DFT results

HSE06 on r2SCAN+rVV10 geometries gives In-doped wurtzite AlN with In on 16.7% of cation sites (relaxed lattice parameters and positions (zero stress), one Al₄₀In₈N₄₈ SQS, no configurational averaging) (remark: this method missed its lab check) a calculated Eg (counting any defect levels) of 4.20 eV.